At the harmonic transition-state theory on rev-vdW-DF2 level, the reaction Ru(Me-amd)2* → Ru(CH3NC(CH3)NCH2)(Me-amd)* + H* on Ru(10-11) (Me-amd: N,N'-dimethylacetamidinate) (remark: this method missed its lab check on barriers) shows a log₁₀ of the forward rate constant k_f (s⁻¹) at 200 °C of 7.2, a log₁₀ of the forward rate constant k_f (s⁻¹) at 300 °C of 8.2, a log₁₀ of the forward rate constant k_f (s⁻¹) at 400 °C of 9.0 and a base-10 logarithm of the per-site reverse rate constant in s⁻¹ at 300 °C and unit coverages of 3.9.